According to r2SCAN+rVV10, tetragonal TiAl (101) covered by trigonal SiTe₂ (0001) has a work of separation of 1.91 J/m², a shortest distance across of 2.56 Å and a contact potential of 0.607 eV.

At the r2SCAN+rVV10 level, Fm-3m Ag(111) on Fd-3m Ti2C(111), fit 2 shows a work of separation of 3.24 J/m², a shortest distance across of 2.61 Å and a contact potential of -0.301 eV.

At the r2SCAN+rVV10 level, R-3 CaSnO3(01-12) on F-43m InAs(110) shows a work of separation of 0.643 J/m², a shortest distance across of 2.16 Å and an interface dipole of -0.767 eV.

According to r2SCAN+rVV10, Au(111) on TaN-ended Ta2N(11−21) (ε-Fe2N structure) has a work of separation of 3.08 J/m² and a spacing of 2.26 Å.

At the r2SCAN+rVV10 level, tetragonal Ba₄As₂O (101) covered by hexagonal Ti (0001), lattice match 3 (remark: this method failed a lab check: work of separation) shows a work of separation of 1.47 J/m².

At the r2SCAN+rVV10 level, Pnma NiGe(011) on P42/mnm IrO2(101) shows a work of separation of 1.78 J/m², a shortest distance across of 1.80 Å and a contact potential of -0.623 eV.

According to r2SCAN+rVV10, perovskite NdScO₃ (101) covered by cubic AlP (100), lattice match 3 has a work of separation of 2.20 J/m², a shortest distance across of 1.81 Å and an interface dipole of 3.13 eV.

At the r2SCAN+rVV10 level, D022 NbGa₃ (001) covered by hexagonal AlB₂ (101̄2) shows a work of separation of 2.69 J/m², a shortest distance across of 2.18 Å and a contact potential of 0.544 eV.

According to r2SCAN+rVV10, cubic TiC (100) covered by tetragonal Nb₅Te₄ (110) has a work of separation of 0.841 J/m², a shortest distance across of 2.21 Å and a contact potential of -0.522 eV.

At the r2SCAN+rVV10 level, orthorhombic VB (010) covered by orthorhombic CrB (010), lattice match 3 shows a work of separation of 8.07 J/m², a shortest distance across of 2.25 Å and a contact potential of 0.113 eV.

According to r2SCAN+rVV10, Ruddlesden-Popper Ca₃Ti₂O₇ (100) covered by tetragonal HfO₂ (001) has a work of separation of 1.17 J/m², a shortest distance across of 2.02 Å and an interface dipole of 2.97 eV.

According to r2SCAN+rVV10, cubic SrTiO₃ (100) covered by rutile IrO₂ (110), lattice match 2 (remark: this method failed a lab check: work of separation) has a work of separation of 2.05 J/m².